When one H2 molecule in low-k organosilicate glass (SiCOH) with a 2:3 CH3:Si ratio (Si₂₇C₁₈O₄₅H₅₄ supercell) is calculated with r2SCAN on r2SCAN+rVV10 geometries (remark: not checked against measurements; the glass is a bond-switching model; in some cells the top is approximate, as no saddle converged), the energy barrier for permeation from the gas phase to the highest saddle point on the most favourable path through the glass, median across 5 simulation cells is 0.14 eV and the overall diffusion barrier along the optimal minimum-energy path (MEP) through the glass, referenced to the lowest-energy site (5-cell median) is 0.16 eV.
We ran rev-vdW-DF2 on r2SCAN+rVV10 geometries on one triplet O2 molecule in a-SiOC (9 at.% C, H-free, Si₄₂C₁₀O₆₄ supercell) (at one cell's bottleneck, in a ring of 6 Si, 1 C and 5 O atoms, centred 1.7 Å from the nearest atom of the undisturbed glass, closest contact O to O 2.31 Å) (remark: not checked against measurements; the glass is a bond-switching model; the search can miss sites where the gas takes an electron or reacts) and found that its energy barrier for permeation from the gas phase to the highest saddle point on the most favourable path through the glass is 2.25 eV and its diffusion barrier (highest point on the lowest-barrier path through the glass, relative to the lowest-energy site) is 2.51 eV.
We ran PBE0-D3(BJ) on r2SCAN+rVV10 geometries on one Xe atom in P-doped silica glass (PSG, atomic P/Si = 1/8, Si₃₂P₄O₇₄ supercell) (at one cell's bottleneck, in a ring of 11 Si, 1 P and 12 O atoms, centred 2.09 Å from the nearest atom of the undisturbed glass, closest contact Xe to O 2.76 Å) (remark: not checked against measurements; the glass is a bond-switching model) and found that its energy barrier for permeation from the gas phase to the highest saddle point on the most favourable path through the glass is 1.95 eV and its diffusion barrier (highest point on the lowest-barrier path through the glass, relative to the lowest-energy site) is 2.32 eV.
When one CO molecule in SiO₂ (amorphous) (at one cell's bottleneck, in a ring of 9 Si and 9 O atoms, centred 2.25 Å from the nearest atom of the undisturbed glass, closest contact C to O 2.56 Å) is calculated with r2SCAN+rVV10 (remark: not checked against measurements; a learned potential made the glass), the energy barrier for permeation from the gas phase to the highest saddle point on the most favourable path through the glass is 0.74 eV, the diffusion barrier (highest point on the lowest-barrier path through the glass, relative to the lowest-energy site) is 1.08 eV and the permeation-barrier zero-point correction ΔE_ZPE is 0.05 eV.
We ran PBE0-D3(BJ) on r2SCAN+rVV10 geometries on one NH3 molecule in amorphous SiCN:H with a hydrogen content of 21 at.% (simulation cell Si₄₆N₃₂C₂₆H₂₈) (at one cell's bottleneck, in a ring of 9 Si, 4 C and 5 N atoms, centred 1.39 Å from the nearest atom of the undisturbed glass, closest contact H to H 1.69 Å) (remark: not checked against measurements; the glass is a bond-switching model; for the intact gas, which may also react with the glass) and found that its energy barrier for permeation from the gas phase to the highest saddle point on the most favourable path through the glass is 1.71 eV and its diffusion barrier (highest point on the lowest-barrier path through the glass, relative to the lowest-energy site) is 2.28 eV.
We ran PBE0-D3(BJ) on r2SCAN+rVV10 geometries on one He atom in organosilicate glass (SiCOH) with one methyl group to three Si (modelled as Si30C10O55H30) (at one cell's bottleneck, centred 1.97 Å from the nearest atom of the undisturbed glass, closest contact He to H 2.14 Å) (remark: not checked against measurements; the glass is a bond-switching model; what the saddle joins is unconfirmed; the top is approximate, as no saddle converged) and found that its energy barrier for permeation from the gas phase to the highest saddle point on the most favourable path through the glass is 0.11 eV and its diffusion barrier (highest point on the lowest-barrier path through the glass, relative to the lowest-energy site) is 0.16 eV.
We ran r2SCAN on r2SCAN+rVV10 geometries on one Xe atom in Si₃₆O₇₅H₆ model of amorphous SiO₂ with a 1:6 OH-to-Si ratio (remark: not checked against measurements; the glass is a bond-switching model) and found that its energy barrier for permeation from the gas phase to the highest saddle point on the most favourable path through the glass, median across 5 simulation cells is 2.22 eV and its overall diffusion barrier along the optimal minimum-energy path (MEP) through the glass, referenced to the lowest-energy site (5-cell median) is 2.31 eV.
When one Ar atom in amorphous SiBCN with 8% H (modelled as Si28B24N54C8H10) (at one cell's bottleneck, in a ring of 5 Si, 4 B, 1 C and 8 N atoms, centred 1.71 Å from the nearest atom of the undisturbed glass, closest contact Ar to H 1.91 Å) is calculated with r2SCAN+rVV10 (remark: not checked against measurements; the glass is a bond-switching model), the energy barrier for permeation from the gas phase to the highest saddle point on the most favourable path through the glass is 0.67 eV, the diffusion barrier (highest point on the lowest-barrier path through the glass, relative to the lowest-energy site) is 0.98 eV and the permeation-barrier zero-point correction ΔE_ZPE is 0.02 eV.